formula & space group & case & functional & DOS near E$_F$ (about ±0.4 eV) [states/eV per atom] \\
\hline
Hf3Rh2Al3 & P-62m & neutral H interstitial, 24-atom cell & HISS & 0.303 \\